Simulation summary

Si substituting for Al (site 2 of 3) in InAl3P4 (Pm) (1 in 12) was studied in DFT (r2SCAN), where its ΔE_sub equals 2.25 eV. W_Ta in MnTa3 (Pm-3n) (1 in 24) was studied in PBEsol+DMFT, where its highest long-lived on-site d-electron moment in the paramagnetic (PM) phase equals 0.793 μB and its max. instantaneous d moment equals 2.240 μB. Neutral Au_Pd in Au4Pd4Ba3 (I-42m) (33-atom cell) was studied in hybrid DFT (HSE06) (remark: doubtful: the average over energy may be far from the value at the Fermi level itself, and can even change the other way), where its near-Fermi-level density of states (DOS, window half-width ≈ 0.4 eV) equals 0.152 states/eV per atom. Within DFT-PBEsol, a slab model of the (110) surface of PdFe2Ti3 (about 8 Å thick (on the ordered crystal's own axes)) is found to have a cell parameter a of 4.058 Å, a lattice parameter b of 9.734 Å, an average nearest-neighbour interatomic distance of 2.463 Å and an out-of-plane distance between the outermost atoms of 6.339 Å. Ta_Hg in stannite HgCu2SiTe4 (I-42m) (1 in 5) was studied in hybrid DFT (HSE06) (remark: doubtful: a missing or small moment may come from starting with too little spin, or none), where its total spin magnetic moment of the cell equals 1 μB and its maximum spin magnetic moment on a single atom equals 1.014 μB. Zr4HfC4N (I4/mmm) was studied in hybrid DFT (HSE06) (remark: doubtful: it includes the strain energy of another functional's geometry), where its ΔE_f equals -1.22 eV per atom. InTi5 (Cmmm) was studied in OFR2 (remark: doubtful: it includes the strain energy of another functional's geometry), where its ΔE_f equals -0.10 eV per atom. Within hybrid DFT (HSE06), a slab model of the (110) surface of Ni4CoFe5 (about 8 Å thick ({310} on the underlying tetragonal axes), with Mn for the outermost Fe) (remark: doubtful: the cells may be in different spin or electronic states, so their differences needn't come from the stated change) is found to have a near-Fermi-level density of states (DOS, window half-width ≈ 0.2 eV) of 0.219 states/eV per atom and a spin polarisation near the Fermi level of -11.45 %.